First-principles data

Formula, Symmetry, Method, Formation enthalpy [eV/atom]
Sc2ZrAl, P4/mmm, r²SCAN, -0.24
NaNpS₂, R3̄m, r²SCAN, -1.93
Ag₂PbGaF₈, P2/m, r²SCAN, -2.11
MgAt2O6, P21, r²SCAN, -0.99
AmCu₂, P6/mmm, r²SCAN, -0.09
Ti₄SnBiN₂, P6̄m2, r²SCAN, -1.05
Ba3ScGa2O8, C2/m, r²SCAN, -2.73
HgAs₂, C2/m, r²SCAN+rVV10, 0.06
RbGeIO6, P312, r²SCAN, -1.15
U₃Co₇B₂, P6₃/mmc, r²SCAN, -0.25
V₅RuGe₂, P4̄m2, r²SCAN, -0.48
HfRhBi, F4̄3m, r²SCAN, -0.74